Computed values

[r²SCAN] TaNbMn2Fe2 (Imm2), 1 + 1 superlattice: Ta–neighbour distance averaged over the 16 closest atoms = 2.818 angstrom